{"formula": "180° DW on (100) in o-ZrO₂ (Pca21)", "case": "same tetragonal pattern in both domains, half-unit-cell polar-layer offset, 0% strain along a and -3% along b, both perpendicular to the polarization", "xc": "LDA on r2SCAN+rVV10 geometries", "remark": "not checked against measurements", "wall energy [mJ/m²]": 536.6}
{"formula": "180° domain wall on the (10-10) plane in wurtzite Al₀.₉₁₇Lu₀.₀₈₃N", "case": "IDB* zigzag wall, one random alloy configuration, 216-site supercell", "xc": "HSE06 on r2SCAN+rVV10 geometries", "remark": "not checked against measurements", "wall energy [mJ/m²]": 195, "mean DW migration barrier, planar wall, per step [mJ/m²]": 524}
{"formula": "the 180° domain wall on (010) in polar orthorhombic (Pca21) HfO2", "case": "with the tetragonal pattern kept and the polar layers in register, strained across the polar axis by +3% along a and 0% along b", "xc": "PBEsol", "remark": "not checked against measurements", "wall energy [mJ/m²]": 298.7, "barrier for the whole wall to move one step, with oxygen staying in its cation tetrahedron [mJ/m²]": 129.4, "ΔP across the domain wall with O confined to its cation tetrahedron [μC cm⁻²]": 95.0}
{"formula": "(101)-oriented head-to-tail 90° domain wall in the Pca21 phase of Hf₀.₅Zr₀.₅O₂", "case": "a twin that exchanges a and c, by the operation (c,b,a), cations ordered in planes that alternate along b", "xc": "LDA on r2SCAN+rVV10 geometries", "remark": "not checked against measurements", "wall energy [mJ/m²]": 341, "barrier for the whole wall to move one step, with oxygen staying in its cation tetrahedron [mJ/m²]": 147.8}
{"formula": "180° domain wall on the (11-20) plane in wurtzite AlN", "case": "IDB with armchair geometry", "xc": "r²SCAN", "remark": "not checked against measurements", "wall energy [mJ/m²]": 284.7, "Ea for one-step motion of the whole domain wall, per unit area [mJ/m²]": 305.6, "polarization jump across the domain wall [μC cm⁻²]": 269.3}
{"formula": "180° domain wall on the (10-10) plane in wurtzite Ga₀.₆₆₇In₀.₃₃₃N", "case": "IDB* zigzag wall, one random alloy configuration, 216-site supercell", "xc": "PBEsol on r2SCAN+rVV10 geometries", "remark": "not checked against measurements", "wall energy [mJ/m²]": 265, "mean DW migration barrier, planar wall, per step [mJ/m²]": 518}
{"formula": "180° domain wall on the (11-20) plane in wurtzite AgI", "case": "armchair inversion domain boundary, -3% biaxial strain perpendicular to the c axis", "xc": "r²SCAN", "remark": "not checked against measurements; a lower form on the path isn't counted", "wall energy [mJ/m²]": 8.2, "Ea for one-step motion of the whole domain wall, per unit area [mJ/m²]": 28.4}
{"formula": "180° domain wall on the (21-30) plane in wurtzite Ga₀.₈₁₅Sc₀.₁₈₅N", "case": "array of kinks spaced 2.5 cells apart on an IDB*, wall moves as the kinks move, one random distribution of the atoms over 216 sites", "xc": "r2SCAN on r2SCAN+rVV10 geometries", "remark": "not checked against measurements", "wall energy [mJ/m²]": 280}
{"formula": "180° domain wall on the (21-30) plane in wurtzite ZnO", "case": "kinked IDB*, kink spacing 2½ cells, migrating by kink motion, +1% biaxial strain perpendicular to the polar axis", "xc": "PBEsol", "remark": "not checked against measurements", "wall energy [mJ/m²]": 170, "Ea for one-step motion of the whole domain wall, per unit area [mJ/m²]": 75.2, "polarization jump across the domain wall [μC cm⁻²]": 162.2}
{"formula": "the 180° domain wall on (11-20) in wurtzite BN", "case": "the armchair inversion boundary, at +4% biaxial strain across the polar axis", "xc": "LDA on r2SCAN+rVV10 geometries", "remark": "not checked against measurements", "wall energy [mJ/m²]": 820, "Ea for one-step motion of the whole domain wall, per unit area [mJ/m²]": 926.0}
{"formula": "180° domain wall on the (21-30) plane in wurtzite Al₀.₉₁₇Ga₀.₀₈₃N", "case": "array of kinks spaced 2.5 cells apart on an IDB*, wall moves as the kinks move, one random distribution of the atoms over 216 sites", "xc": "PBEsol on r2SCAN+rVV10 geometries", "remark": "not checked against measurements", "wall energy [mJ/m²]": 302}
{"formula": "180° domain wall on the (21-30) plane in wurtzite GaN", "case": "IDB* with kinks 2.5 u.c. apart, migration step = shift of the existing kinks", "xc": "LDA on r2SCAN+rVV10 geometries", "remark": "not checked against measurements", "wall energy [mJ/m²]": 397, "Ea for one-step motion of the whole domain wall, per unit area [mJ/m²]": 213.6}